{"formula": "InGaPAs", "sg": "No. 160", "xc": "DFT (PBEsol)", "unit cell dimension a [Å]": 4.069, "c lattice constant [Å]": 20.13, "D_calc [g/cm3]": 5.014, "average nearest-neighbor distance [Å]": 2.469, "shortest Ga–X distance (X in the first shell) [Å]": 2.442, "longest Ga–neighbour distance in the first coordination sphere [Å]": 2.450}
{"formula": "TiMo7", "sg": "No. 12", "case": "-1% axial strain in the [001] direction", "xc": "r2SCAN meta-GGA", "unit cell dimension a [Å]": 5.470, "b lattice parameter [Å]": 8.961, "c lattice constant [Å]": 5.391, "D_calc [g/cm3]": 9.573, "average nearest-neighbor distance [Å]": 2.687, "shortest Mo–X distance (X in the first shell) [Å]": 2.679}